{"compound": "baddeleyite-type HfO2", "system": "Pd replacing Hf (Pd_Hf), net spin moment: 2 μB for charge +2, 1 μB for charge +1", "method": "HSE06 hybrid DFT", "remark": "such values missed their lab check", "effective phonon energy ħΩ in charge state +2, along the +2/+1 configuration coordinate [meV]": 23, "Franck–Condon energy EFC in final charge state +1, from the ground-state geometry of initial charge state +2 [eV]": 0.93, "Huang–Rhys factor in charge state +1, starting from the geometry of charge state +2": 29, "effective phonon energy ħΩ in charge state +1, along the +2/+1 configuration coordinate [meV]": 25, "PL band width W(0 K) for electron capture by the +2 state [eV]": 0.44}